Simulation summary

formula, symmetry, system, functional, remark, result
2H-MoS2, "P6_3/mmc, hexagonal", "Re at the Mo position next to Se at the S position, 2H polytype, at the measured lattice, charge +1, atom: Mo with 5 S at 2.40 Å and 1 Se at 2.52 Å, 2.5 Å from the defect", r2SCAN ΔSCF, "such values missed their lab check, which had only other elements", "Mo 3d binding energy shift with respect to the pristine bulk 0.40 eV; Mo 3d BE shift due to initial-state effects, relative to the perfect lattice 0.41 eV; core-hole screening component of the molybdenum 3d XPS chemical shift vs. the defect-free crystal -0.01 eV"
non-crystalline HfO2 on top of a single MoS2 monolayer, -, Mo atom (bonded to 5 S at 2.38 to 2.39 Å and 1 Cl at 2.45 Å; bonded to the added Cl; 3.1 Å into the monolayer MoS2 from the other interface) at Cl on S's site with added H (charge +2; 0.6 Å into the monolayer MoS2 from the interface) in a stack, r2SCAN ΔSCF on HSE06+D3(BJ) geometries, atoms' shifts narrowly missed their lab check; one small model of the interface, change in the same atom's Mo 3d binding energy on introducing the defect 0.59 eV
non-crystalline Al2O3 on top of a single MoS2 monolayer, -, Mo atom (bonded to 5 S at 2.36 to 2.38 Å; 2.4 Å from the defect's centre; 3.0 Å into the monolayer MoS2 from the other interface) at an S vacancy (charge 0; 1.6 Å into the monolayer MoS2 from the interface) in a stack, PBEsol ΔSCF on HSE06+D3(BJ) geometries, atoms' shifts narrowly missed their lab check; one small model of the interface, change in the same atom's Mo 3d binding energy on introducing the defect -0.12 eV; ΔEB^initial(Mo 3d) vs. the same atom without the defect -0.02 eV; core-hole screening contribution to the Mo 3d shift with respect to the same atom in the absence of the defect -0.10 eV
Mo(110)/a-Al2O3/Mo(110) (+6.2 O/nm²), -, "Mo atom (bonded to 1 O at 2.13 Å, 1 B at 2.17 Å and 8 Mo at 2.46 to 3.01 Å; bonded to the added B; 0.3 Å into the electrode from the electrode's outer plane) at interstitial B (1.2 Å outside the electrode's outer plane) in a stack", PBEsol ΔSCF on r2SCAN geometries, "atoms' shifts narrowly missed their lab check; one small model of the interface; the stack has a lower, rebuilt form; includes a wider rearrangement of the stack; atoms move off their sites", change in the same atom's Mo 3d binding energy on introducing the defect -0.59 eV; ΔEB^initial(Mo 3d) vs. the same atom without the defect -0.67 eV; core-hole screening contribution to the Mo 3d shift with respect to the same atom in the absence of the defect 0.08 eV